Formula; System; Theory; Remark; Gibbs energy of the reactant complex relative to the separated reactants (25 °C) [kJ/mol]; Gibbs energy of the first transition state relative to the separated reactants (Si-O forms and H transfer, 25 °C) [kJ/mol]; Gibbs energy of the first intermediate relative to the separated reactants (adduct, 25 °C) [kJ/mol]; Gibbs energy of the second transition state relative to the separated reactants (Si-Si breaks, 25 °C) [kJ/mol]; Gibbs energy of the second intermediate relative to the separated reactants (with the bond broken and a new group on the center, 25 °C) [kJ/mol]; Gibbs energy of the third transition state relative to the separated reactants (H transfer, 25 °C) [kJ/mol]
Si-Si cleavage by OH⁻(aq) in silicon modeled as the SiH3-SiH3 cluster; 6 extra explicit H2O, [etchant] = 1 M, associative pathway; ωB97M-V/SMD//B3LYP-D4; this method missed its lab check; 26.5; 48.1; 40.3; 41.3; 24.8; 26.1